ωB97M(2)//PBE0-D3(BJ) predicts that the gas-phase reaction SiMe3(NiPr2) → SiMe3(NHiPr) + propene (remark: not checked against measurements) has an enthalpy of activation, ΔH‡, at T = 298 K for one step of 281.1 kJ mol⁻¹.